[DFT (PBEsol)] Rb2KTlI4 (#10), neutral Li in an interstitial position, periodic cell with 32 atoms: net spin moment of the cell = 1 μB, largest spin moment on one atom = 0.200 μB
[DFT (PBEsol)] Co4Pt2Cu(11-20) surface (#166), film 6.5 angstroms in thickness: density of states within about 0.2 eV of the Fermi level = 1.077 states/eV per atom, spin polarisation near the Fermi level = -63.20 %, largest spin moment on one atom = 1.962 μB
[TASK] NiCO5 (#1) (remark: doubtful: the run may have ended in a false, metastable or unconverged electronic or spin state): net moment = 0.29 μB per atom
[DFT (PBEsol)] Cs3TlCd2Ti2O8 (#81): volume = 19.3 Å³ per atom
[PET-OMat-S+D3(BJ) (machine-learned potential)] PtGeS(010) surface (#29), film 11.8 angstroms in thickness: surface energy = 1.83 J/m²
[r²SCAN+D3(BJ)-ATM] Ag3CuIn (Pnma), (100) surface, 3.5 Å film (remark: doubtful: it includes the strain energy of another functional's geometry): surface energy = 1.21 J/m²
[MACE-MPA-0 (machine-learned potential)] Cd4Zn2SeS3Te2 (Cm): shear modulus (Hill average) = 13.91 GPa, Young's modulus (Hill average) = 37.47 GPa, highest zone-centre vibration of the computed cell = 270.1 cm⁻¹, energy of mixing from Cd2ZnS2Te and Cd2ZnSe2Te in the P3m1 structure = 11.26 meV/atom, Poisson's ratio (Hill average) = 0.347, longitudinal speed of sound in a polycrystal = 3.462 km/s
[DFT (PBEsol)] PbBiO2F(010) surface (#11), film 7.7 angstroms in thickness: ionization potential = 5.02 eV
[HSE06 hybrid DFT] CsO4I (#141): hole mass (harmonic mean over directions) = 4.919 m_e
[BEEF-vdW] zinc-blende GaN (F-43m), Li substituting for Ga, 1 in 16 (remark: doubtful: the moment doesn't fit the electron count, so bands are partly filled on this k-mesh): net spin moment of the cell = 1.833 μB, largest spin moment on one atom = 0.219 μB
[rev-vdW-DF2] PtAu4Ag (#36), neutral antisite Ag on the Au sublattice (next to 3 Ag, 7 Au and 2 Pt), 36 atoms per supercell, pure elements as reference (remark: doubtful: it includes the strain energy of another functional's geometry): defect formation energy = -0.06 eV
[r2SCAN meta-GGA] Mg2SnSiAs4(100) surface (#82), film 9.0 angstroms in thickness: electron affinity = 3.73 eV
[DFT (PBEsol)] HfAuAl(11-20) surface (#194), film 8.9 angstroms in thickness: density of states within about 0.2 eV of the Fermi level = 0.919 states/eV per atom
[optB88-vdW] RuIr2Si2 (#164), Pd atom occupying an Ir lattice site, site fraction 1/12 (remark: doubtful: it includes the strain energy of another functional's geometry): substitution energy = -0.09 eV
[HSE06 hybrid DFT] MnHgTe2(11-20) surface (#166), film 5.7 angstroms in thickness: net moment = 0.86 μB per atom
[rev-vdW-DF2] MoP2 (#36), Cd atom occupying a Mo lattice site, site fraction 1/12 (remark: doubtful: it includes the strain energy of another functional's geometry): substitution energy = 4.33 eV
[HSE06 hybrid DFT] UWC2(001) surface (#62), film 11.0 angstroms in thickness: work function = 5.01 eV
[r2SCAN meta-GGA] BaPtIn3(100) surface (#107), film 7.1 angstroms in thickness: mean distance to the nearest neighbour = 2.871 Å, distance between the film's outermost nuclei = 5.317 Å, shortest distance between two atoms = 2.663 Å
[HSE06 hybrid DFT] ordered Sn0.25Ge0.75O2 (#10): theoretical widest gap near the Fermi level = 3.295 eV, theoretical gap between filled and empty levels = 3.295 eV
[optPBE-vdW] TiPdGe (P-6m2), neutral Ge vacancy, 36-atom cell, from the pure elements (remark: doubtful: it includes the strain energy of another functional's geometry): defect formation energy = 2.27 eV
[r²SCAN+D4] Cd3Zn5S6Te2 (P3m1): theoretical widest gap near the Fermi level = 0.754 eV, theoretical gap between filled and empty levels = 0.754 eV
[WC] Ti2PtNiSi2 (#160): theoretical widest gap near the Fermi level = 0.889 eV, theoretical gap between filled and empty levels = 0.889 eV
[HSE06 hybrid DFT] PtCu3Zn (C2/m), (001) surface, 16.5 Å film: work function = 4.16 eV
[DFT (PBEsol)] In7GaAs6Sb2 (#6): energy of formation = -0.16 eV per atom
[r2SCAN meta-GGA] BiAs7Se12 (#6): energy of formation = -0.13 eV per atom
[HSE06 hybrid DFT] Ti4Fe(100) surface (#87), film 10.6 angstroms in thickness: work function = 3.85 eV
[HSE06 hybrid DFT] CaNi4Au8 (C2/m): density of states within about 0.4 eV of the Fermi level = 0.400 states/eV per atom
[r2SCAN meta-GGA] h-BN, Zn atom occupying a B lattice site, site fraction 1/24 (remark: doubtful: it includes the strain energy of another functional's geometry): substitution energy = 6.69 eV
[DFT (PBEsol)] CrNiGe (#63): density of states within about 0.4 eV of the Fermi level = 0.664 states/eV per atom, largest spin moment on one atom = 2.276 μB
[HSE06 hybrid DFT] Ge2Bi2S2Te3 (R3m), neutral Te vacancy (next to 6 Bi), 36-atom cell, from the pure elements (remark: doubtful: it includes the strain energy of another functional's geometry): defect formation energy = 1.74 eV
[r2SCAN meta-GGA] half-Heusler HfRhAs(110) surface, film 6.4 angstroms in thickness: surface energy = 1.86 J/m²
[DFT (PBEsol)] zircon-type PrCrO4(100) surface, film 7.2 angstroms in thickness: density of states within about 0.2 eV of the Fermi level = 1.287 states/eV per atom, spin polarisation near the Fermi level = 100 %, largest spin moment on one atom = 1.788 μB